Compound & Symmetry & System & Method & Result & experiment \\
\hline
tetragonal W$_{3}$Hf & P4/mmm, no. 123 & keeping the HfNb$_{3}$ lattice & PBEsol+SOC & density of states within about 0.2 eV of the Fermi energy 0.993 states/eV per atom; mean Fermi velocity ⟨v$_{F}$⟩ 4.498 10⁵ m/s & - \\
trigonal Al$_{5}$Cu & P$\bar{3}$m1, no. 164 & keeping the AgAl$_{5}$ lattice & HSE06 & density of states within about 0.2 eV of the Fermi energy 0.363 states/eV per atom & - \\
cubic ordered Zr$_{3}$In$_{0.5}$Al$_{0.5}$ & Pm$\bar{3}$, no. 200 & - & WC & density of states within about 0.2 eV of the Fermi energy 1.190 states/eV per atom & - \\
tetragonal AlCu$_{5}$Hf & P4/mmm, no. 123 & - & rSCAN & density of states within about 0.2 eV of the Fermi energy 0.322 states/eV per atom & - \\
Ge3S3SeTe2 & P31m & - & rev-vdW-DF2 & density of states within about 0.2 eV of the Fermi energy 0.743 states/eV per atom & - \\
orthorhombic Al$_{5}$Ti$_{3}$ & Cmmm, no. 65 & - & WC & density of states within about 0.2 eV of the Fermi energy 0.684 states/eV per atom & - \\
hexagonal Ir$_{3}$Ru$_{3}$MoTa & P$\bar{6}$m2, no. 187 & - & rev-vdW-DF2 & density of states within about 0.2 eV of the Fermi energy 0.793 states/eV per atom & - \\
V4GaGeC2 & P-6m2 & - & PBEsol & density of states within about 0.2 eV of the Fermi energy 0.540 states/eV per atom; Voigt–Reuss–Hill shear modulus 126.5 GPa; VRH Young's modulus 312.4 GPa; elastic stiffness c11 339.0 GPa; elastic stiffness c12 99.45 GPa; elastic stiffness c13 141.7 GPa & - \\
CaTiGa & P4/nmm & on the lattice of CaScGa & vdW-DF3-opt2 & density of states within about 0.2 eV of the Fermi energy 0.702 states/eV per atom & - \\
monoclinic ZnCd$_{2}$ & C2/m, no. 12 & - & mTASK & density of states within about 0.2 eV of the Fermi energy 0.260 states/eV per atom & - \\
LaRu2Ga2C & P4/mmm & - & r²SCAN & density of states within about 0.2 eV of the Fermi energy 0.550 states/eV per atom & - \\
rhombohedral gallium antimonide & R$\bar{3}$m, no. 166 & - & PBEsol & density of states within about 0.2 eV of the Fermi energy 0.047 states/eV per atom; Voigt–Reuss–Hill shear modulus 28.68 GPa; VRH Young's modulus 72.22 GPa; relative energy vs. the sphalerite-type polymorph 74.32 meV per atom; Poisson's ratio (Voigt–Reuss–Hill average) 0.259; empirically predicted hardness H$_{V}$ 4.330 GPa & GaSb (F-43m): Knoop hardness = 448 kgf/mm² (single crystal); GaSb (cubic, F-43m): Young's modulus = 76 GPa (298 K); GaSb (phase not stated): shear modulus = 34.2 GPa (isotropic average); GaSb (sphalerite, F-43m): Poisson's ratio = 0.3 \\
tetragonal AlRh$_{2}$Ta & P4/mmm, no. 123 & - & WC & density of states within about 0.2 eV of the Fermi energy 0.504 states/eV per atom; mean Fermi velocity ⟨v$_{F}$⟩ 5.951 10⁵ m/s & - \\
AlB2-type ZrB2 & P6/mmm & - & PBEsol & density of states within about 0.2 eV of the Fermi energy 0.109 states/eV per atom; direction-averaged ω$_{p}$ 4.461 eV; in-plane Drude plasma frequency 4.523 eV; unscreened plasma frequency along c 4.334 eV; ρ × λ (directional average) 22.66 10⁻¹⁶ Ω m²; in-plane ρ$_{0}$ × λ (⊥ c) 21.99 10⁻¹⁶ Ω m² & - \\
rhombohedral ordered ScSi$_{1.5}$Ge$_{0.5}$ & R$\bar{3}$m, no. 166 & - & r2SCAN+SOC & density of states within about 0.2 eV of the Fermi energy 0.741 states/eV per atom & - \\
Rh3Pd & I4/mmm & - & HSE06 & density of states within about 0.2 eV of the Fermi energy 1.086 states/eV per atom; mean Fermi velocity ⟨v$_{F}$⟩ 4.156 10⁵ m/s & - \\